First-principles data

Bi substituting for Mo (next to 6 Se) in a sheet of NbMo2Se4Te2 (1 in 6) was studied in AM05 (remark: doubtful: it includes the strain energy of another functional's geometry), where its ΔE_sub equals 3.12 eV. Within MACE-MPA-0 (machine-learned potential), Hf substituting for Mo (site 1 of 2) in MoN in P31c (1 in 24) is found to have a ΔE_sub of -1.77 eV.